Within DFT-PBEsol, As1 Ca2 P1 Sn2 [P4mm] is found to have a D(E) averaged from about 0.2 eV below to about 0.2 eV above EF of 0.230 states/eV per atom, an isotropic shear modulus μ (Hill approximation) of 27.88 GPa, a Young's modulus E in the Hill approximation of 70.19 GPa, a C11 of 83.07 GPa, a C12 of 53.89 GPa and a C13 of 15.09 GPa. Within WC, hcp Ag [P63/mmc] (+2% biaxial strain in the (11-20) plane) is found to have a D(E) averaged from about 0.2 eV below to about 0.2 eV above EF of 0.283 states/eV per atom and a Fermi velocity averaged over the Fermi surface of 13.57 10⁵ m/s. Within HISS, Zr2Mo3Ir [R-3m] (+3% shear strain between [11-20] and [1-100]) is found to have a D(E) averaged from about 0.2 eV below to about 0.2 eV above EF of 0.575 states/eV per atom, a strain-induced change in total energy of 3.161 meV/atom and a shear component of the stress tensor of 1.910 GPa. TaCoGe [P4/nmm] (+1.5% uniaxial strain along [001], other dimensions held) was studied in DFT (LDA), where its D(E) averaged from about 0.2 eV below to about 0.2 eV above EF equals 0.463 states/eV per atom. CaAlSi [Cmcm] was studied in DFT-PBEsol, where its D(E) averaged from about 0.2 eV below to about 0.2 eV above EF equals 0.459 states/eV per atom, its isotropic shear modulus μ (Hill approximation) equals 42.66 GPa, its Young's modulus E in the Hill approximation equals 105.1 GPa, its orientationally averaged unscreened plasma frequency equals 4.542 eV, its orientationally averaged ρλ figure of merit equals 15.07 10⁻¹⁶ Ω m² and its Poisson's ratio (Voigt–Reuss–Hill average) equals 0.232. In2 Ni3 Sb1 [P6/mmm] was studied in DFT-r2SCAN, where its D(E) averaged from about 0.2 eV below to about 0.2 eV above EF equals 0.655 states/eV per atom, its orientationally averaged unscreened plasma frequency equals 5.230 eV, its ħω_p,ab equals 4.322 eV, its c-axis unscreened plasma energy equals 6.686 eV, its orientationally averaged ρλ figure of merit equals 10.40 10⁻¹⁶ Ω m² and its in-plane ρλ product equals 12.60 10⁻¹⁶ Ω m². Within DFT (LDA), Al3 Pt1 Ru2 [Cmmm] (under an applied pressure of 3 GPa) is found to have a D(E) averaged from about 0.2 eV below to about 0.2 eV above EF of 0.270 states/eV per atom. Ge2 Ru3 Ta1 [P4/mmm] was studied in DFT (LDA), where its D(E) averaged from about 0.2 eV below to about 0.2 eV above EF equals 0.576 states/eV per atom. Within DFT-PBEsol, Co1 N1 Zn3 [P4/mmm] (uniaxial strain ∥ [001]: +2%) is found to have a D(E) averaged from about 0.2 eV below to about 0.2 eV above EF of 0.381 states/eV per atom, a spin polarization near the Fermi level of -6.03 %, a largest local magnetic moment (spin contribution) of 0.607 μ_B, a strain-induced change in total energy of 3.624 meV/atom and a uniaxial stress (+ tensile, − compressive) of 4.706 GPa. Y2Pt3Cu [R-3m] (on the lattice of Y2Ru3Cu) was studied in DFT-PBEsol, where its D(E) averaged from about 0.2 eV below to about 0.2 eV above EF equals 0.550 states/eV per atom, its orientationally averaged unscreened plasma frequency equals 3.908 eV, its ħω_p,ab equals 3.445 eV, its c-axis unscreened plasma energy equals 4.699 eV, its orientationally averaged ρλ figure of merit equals 13.86 10⁻¹⁶ Ω m² and its in-plane ρλ product equals 17.07 10⁻¹⁶ Ω m². LuCuGe [P63/mmc] (on the lattice of LuCuSi) was studied in vdW-DF-cx, where its D(E) averaged from about 0.2 eV below to about 0.2 eV above EF equals 0.361 states/eV per atom. C1 Hf3 N3 Zr1 [Pm-3m] was studied in DFT-HSE06, where its D(E) averaged from about 0.2 eV below to about 0.2 eV above EF equals 0.215 states/eV per atom. Within HSE12s, Ca1 Hf1 Sb1 [P4/nmm] is found to have a D(E) averaged from about 0.2 eV below to about 0.2 eV above EF of 0.270 states/eV per atom. CrB-type vanadium monoboride was studied in LAK, where its D(E) averaged from about 0.2 eV below to about 0.2 eV above EF equals 0.292 states/eV per atom and its Fermi velocity averaged over the Fermi surface equals 4.101 10⁵ m/s. Within DFT-r2SCAN, Co1 Si2 V2 [Immm] is found to have a D(E) averaged from about 0.2 eV below to about 0.2 eV above EF of 0.743 states/eV per atom. Within AM05, Sc3S4 [I4/mmm] (+1.6% biaxial strain in the (100) plane) is found to have a D(E) averaged from about 0.2 eV below to about 0.2 eV above EF of 0.276 states/eV per atom, a strain-induced change in total energy of 6.237 meV/atom and an average in-plane stress (tensile positive) of 3.266 GPa. Mg1 Rh3 Zr2 [P4/mmm] (with the lattice vectors of MgTi2Rh3) was studied in optB88-vdW, where its D(E) averaged from about 0.2 eV below to about 0.2 eV above EF equals 0.630 states/eV per atom. Li1 Ni1 [R-3m] was studied in DFT-r2SCAN (remark: doubtful: the average over energy may be far from the value at the Fermi level itself, and can even change the other way), where its D(E) averaged from about 0.2 eV below to about 0.2 eV above EF equals 0.812 states/eV per atom. Within BLYP, Al1 Mg5 Pd1 [P4/mmm] (with the lattice vectors of Mg5PdIn) is found to have a D(E) averaged from about 0.2 eV below to about 0.2 eV above EF of 0.361 states/eV per atom. Within DFT (LDA), La2AsTe [R-3m] (-1% biaxial strain in the (11-20) plane) is found to have a D(E) averaged from about 0.2 eV below to about 0.2 eV above EF of 0.383 states/eV per atom, a Fermi velocity averaged over the Fermi surface of 6.365 10⁵ m/s, a strain-induced change in total energy of 2.472 meV/atom and an average in-plane stress (tensile positive) of -1.347 GPa. Within DFT (LDA), Ca3Al4Sn2 [P-62m] (remark: doubtful) is found to have a D(E) averaged from about 0.2 eV below to about 0.2 eV above EF of 0.330 states/eV per atom. Within DFT-PBEsol, Nb2Cr3Mo [R-3m] (-0.5% biaxial strain in the (0001) plane) is found to have a D(E) averaged from about 0.2 eV below to about 0.2 eV above EF of 1.200 states/eV per atom, a strain-induced change in total energy of 0.509 meV/atom and an average in-plane stress (tensile positive) of -1.391 GPa. S2 Te2 V1 W1 [P3m1] was studied in vdW-DF-cx+SOC, where its D(E) averaged from about 0.2 eV below to about 0.2 eV above EF equals 0.341 states/eV per atom, its largest local magnetic moment (spin contribution) equals 0.674 μ_B and its maximum on-site orbital magnetic moment (absolute value) equals 0.013 μ_B. Within r²SCAN-L, Heusler NbRu2Al is found to have a D(E) averaged from about 0.2 eV below to about 0.2 eV above EF of 0.058 states/eV per atom. RuB2 [Pmmn] (+1% biaxial strain in the (100) plane, other dimensions held) was studied in HISS, where its D(E) averaged from about 0.2 eV below to about 0.2 eV above EF equals 0.103 states/eV per atom, its strain-induced change in total energy equals 4.547 meV/atom and its average in-plane stress (tensile positive) equals 8.158 GPa. Within DFT-PBEsol, Mn3Si (trimanganese silicide) [Pm-3n] is found to have a D(E) averaged from about 0.2 eV below to about 0.2 eV above EF of 1.390 states/eV per atom, a spin polarization near the Fermi level of 31.78 %, an isotropic shear modulus μ (Hill approximation) of 114.6 GPa, a Young's modulus E in the Hill approximation of 301.3 GPa, a C11 of 450.1 GPa and a C12 of 181.5 GPa. Within PBEsol+SOC, Cr1 Rh2 [P63/mmc] is found to have a D(E) averaged from about 0.2 eV below to about 0.2 eV above EF of 0.802 states/eV per atom. Within DFT (LDA), La2SrIn [P4/mmm] (remark: doubtful) is found to have a D(E) averaged from about 0.2 eV below to about 0.2 eV above EF of 1.624 states/eV per atom. MgY2ScC [P4/mmm] was studied in DFT-HSE06, where its D(E) averaged from about 0.2 eV below to about 0.2 eV above EF equals 0.712 states/eV per atom, its isotropic shear modulus μ (Hill approximation) equals 54.84 GPa, its Young's modulus E in the Hill approximation equals 132.6 GPa, its C11 equals 130.5 GPa, its C12 equals 47.94 GPa and its C13 equals 41.90 GPa. Within TM, Au1 Ir1 Sc4 [P4/mmm] is found to have a D(E) averaged from about 0.2 eV below to about 0.2 eV above EF of 1.326 states/eV per atom, a spin polarization near the Fermi level of 23.45 % and a largest local magnetic moment (spin contribution) of 0.188 μ_B. Hf4 In1 Rh1 [P4/mmm] ((001) in-plane biaxial strain of +1.2%) was studied in TASK, where its D(E) averaged from about 0.2 eV below to about 0.2 eV above EF equals 0.509 states/eV per atom. Hf1 Ti1 Zn2 [P4mm] (with the lattice vectors of HfTiAg2) was studied in OFR2, where its D(E) averaged from about 0.2 eV below to about 0.2 eV above EF equals 0.720 states/eV per atom and its Fermi velocity averaged over the Fermi surface equals 3.488 10⁵ m/s.